[EAM (force field)] WMoAl10 (P312), +1.5% uniaxial strain along [1-100], other dimensions held: ΔE vs. the undeformed cell = 1.173 meV per atom, longitudinal stress in uniaxial tension (+) or compression (−) = 1.334 GPa
[DFT-PBE] SrScCu₁₀ (P6/mmm), +3% strain applied along the [0001] axis: average DOS within approximately ±0.4 eV of the Fermi level = 0.493 states/eV per atom, ΔE vs. the undeformed cell = 5.827 meV per atom, longitudinal stress in uniaxial tension (+) or compression (−) = 3.919 GPa
[DFT-PBEsol] MgCdSn₂O₆ (Pmn2₁), (001) biaxial strain, ε = +1.5%: d_max from O to its first coordination shell = 2.408 Å, strain perpendicular to the (001) plane = -1.317 %
[GFN1-xTB (tight binding)] ordered Si₀.₅Sn₀.₅ (R3m), (0001) biaxial strain, ε = -1%: mean atomic volume = 27 Å³/atom
[DFT-PBEsol] VWSi4 (C2/m), +1% uniaxial strain along [010]: average DOS within approximately ±0.2 eV of the Fermi level = 0.326 states/eV per atom, ΔE vs. the undeformed cell = 0.972 meV per atom, longitudinal stress in uniaxial tension (+) or compression (−) = 2.495 GPa
[PET-OMAD-S (machine-learned potential)] Cd₆S₃SeTe₂ (P3m1): mean atomic volume = 28 Å³/atom
[optB88-vdW] MnZnTe₂ (P3̄m1) (remark: not the ground state): heat of formation = -0.1 eV per atom
[DFT-PBE] TaNi2 (I4/mmm), at 10 GPa: average DOS within approximately ±0.2 eV of the Fermi level = 0.431 states/eV per atom, avg. Fermi velocity vF = 4.250 10⁵ m/s